First-principles data

| Crystal | Symmetry | Functional | Shear modulus G [GPa] | Young modulus [GPa] | Transverse contraction ratio | Density [g cm⁻³] | Bulk modulus under hydrostatic loading [GPa] | Universal anisotropy |
|---|---|---|---|---|---|---|---|---|
| NbSnTe2 | P-6m2 | r²SCAN+rVV10 | 19.0 | 50.9 | 0.34 | 6.88 | 52.0 | 7.0 |
| CaCoNiSi2 | I-4m2 | r2SCAN meta-GGA | 75.2 | 183 | 0.22 | 4.71 | 109 | 0.16 |
| Au3SnP7 | P21/m | r2SCAN meta-GGA | 50.6 | 129 | 0.27 | 7.19 | 93.7 | 0.83 |
| Ba2Ca3Sr2 | P-1 | r2SCAN meta-GGA | 7.2 | 18.2 | 0.25 | 2.57 | 12.3 | 3.1 |